Task: estimate the HSE06 result for Co on Si's site in 3C-SiC in F-43m (3C polytype, charge 0, spin 1/2, about Cs symmetry, nucleus: C with 3 Si at 1.87 to 1.90 Å and 1 Co at 1.93 Å, 1.93 Å from the atom with the most spin, mean of 2 alike).
Answer: isotropic ¹³C hyperfine coupling a -43.0 MHz, axial ¹³C hyperfine coupling b (A∥ = a + 2b) -15.2 MHz, net spin on the atom (in its Voronoi cell) -0.166 electrons, net s spin on the atom (in its PAW sphere) -0.009 electrons and net p spin on the atom (in its PAW sphere) -0.099 electrons

Task: estimate the PBEsol on HSE06 geometries result for the S–vacancy pair (Va_C–S_C) in diamond (C) (charge -1, spin 1/2, about D3d symmetry, nucleus: C with 3 C at 1.52 to 1.55 Å and 1 S at 1.97 Å, 1.97 Å from the atom with the most spin, mean of 6 alike).
Answer: isotropic ¹³C hyperfine coupling a 39.8 MHz, axial ¹³C hyperfine coupling b (A∥ = a + 2b) 8.12 MHz and net spin on the atom (in its Voronoi cell) 0.082 electrons